1. Mg2Cd2Zn4Te5Se3 in Pm: r²SCAN0 (remark: doubtful: it includes the strain energy of another functional's geometry) alloy formation enthalpy from the R3m parent compounds MgCdZn2Te4 and MgCdZn2Se4 12.89 meV/atom